r2SCAN predicts that AlNbO3 (aluminum niobium oxide) (space group P-1) has a theoretical band gap of 0.52 eV.

r2SCAN+rVV10 predicts that NaReSiO6 (space group P2/c) has a theoretical least direct gap of 3.92 eV.

r2SCAN+U gives Mn2CrO6 (space group P42/mnm) a theoretical least direct gap of 0.91 eV.

r2SCAN predicts that ScGaO2 (scandium gallium oxide) (space group R3m) has a formation energy of -2.48 eV per atom.

r2SCAN predicts that Hf3WN6 (hafnium tungsten nitride) (space group P1) has a theoretical band gap of 1.82 eV.

the learned potential PET-OMATPES, at its own relaxed structure and not DFT's predicts that Sr2NiZnSb2 (strontium nickel zinc antimonide) (space group P-6m2) has a volume in a learned potential, at its own relaxed structure of 26.90 Å³ per atom, a formation energy in a learned potential, at its own relaxed structures of -0.739 eV per atom and an energy above rivals in a learned potential, at its own relaxed structures of 126 meV per atom.

r2SCAN+rVV10 gives the (001) surface of PrBi2O4Cl (space group P4/mmm) (another cut) (remark: may be polar) a surface energy of 1.13 J/m².

r2SCAN gives the (2 1 0) facet of Li-In compound LiIn3 (space group Pnma) a surface energy of 0.34 J/m².

r2SCAN gives WMoCr2C4 (tungsten molybdenum chromium carbide) (space group R-3m) (spin-restricted) a bulk modulus of 350 GPa.

r2SCAN predicts that Ga2GeO8SiSr (space group P2_1/c) has a bulk modulus of 70 GPa.

r2SCAN predicts that the La-Y-In compound LaYIn4 (space group Amm2) has a formation energy of -0.58 eV per atom.

PBEsol predicts that rock-salt YAs (space group Fm-3m) has a density of 5.73 g/cm³, an energy above competing phases of -245 meV/atom and a states at Fermi level of 0.11 per eV per atom. Measurements on it find a density of 5.59 g/cm³ (298 K).

r2SCAN predicts that the (3 1 0) facet of Ti-Fe-Cu compound Ti4Fe3Cu (space group Im-3m) has a surface energy of 2.33 J/m².

r2SCAN predicts that Hg2O7Os2 pyrochlore has a formation energy of -0.90 eV per atom.

r2SCAN gives GeN4Zn2Zr (space group Pc) a volume of 11.8 Å³ per atom.

r2SCAN gives Ca3WInAs5 (space group Cm) a volume of 25.1 Å³ per atom.

r2SCAN+rVV10 gives TiRu2O7 (space group Pnna) a formation energy of -1.74 eV per atom.

r2SCAN predicts that Co6InN3 (cobalt indium nitride) (space group Pmm2) has a density of 5.64 g/cm³, an energy above competing phases of 118 meV/atom, a cohesive energy of 4.42 eV/atom and a states at Fermi level of 0.48 per eV per atom.

r2SCAN predicts that the (111) surface of MnTiN2 (space group P2/c) has a surface energy of 1.06 J/m².

r2SCAN predicts that InIrO (space group P-3) has a density of 12.41 g/cm³, an energy above competing phases of 185 meV/atom, a cohesive energy of 5.01 eV/atom and a states at Fermi level of 0.29 per eV per atom.

r2SCAN+rVV10 predicts that Mg9SiSb2N2 (space group P-3m1) has a volume of 17.3 Å³ per atom.

DD-RSH-CAM with spin-orbit coupling gives NbO5P (space group P-4m2) a theoretical band gap of 5.91 eV.

r2SCAN gives Mn2AlC (manganese aluminum carbide) (space group P6_3/mmc) a formation energy of -0.20 eV per atom.

r2SCAN+U gives perovskite CaCrO3 a formation energy of -2.64 eV per atom.

HSE06 gives Hf2NbO6 (hafnium niobium oxide) (space group P2_1/c) a formation energy of -3.28 eV per atom.

r2SCAN predicts that the (01-12) facet of SrAlC2 (strontium aluminum carbide) (space group R-3m) has a surface energy of 0.77 J/m².

HSE06 fit to orders, Monte Carlo predicts that SrLa2Fe2O7 (strontium lanthanum iron oxide) (space group I4mm) (remark: classical, and 663 K with the quantum factor) has a Néel temperature by the fit to orders in HSE06 of 474 K.

r2SCAN gives ScTiVN3 (space group P3m1) a volume of 9.9 Å³ per atom.

r2SCAN+rVV10 predicts that Rb2PtC2 (rubidium platinum carbide) (space group P-3m1) has a theoretical band gap of 1.22 eV.

r2SCAN predicts that the (100) surface of Cs5Bi3Br10F4 (space group Fm-3m) has an ionization energy of 5.23 eV.

r2SCAN gives the Hf-Co-Rh-Sn compound HfCoRhSn (space group F-43m) a bulk modulus of 177 GPa.

r2SCAN predicts that CaZrSe3 (calcium zirconium selenide) (space group P2_1/m) has a formation energy of -1.82 eV per atom.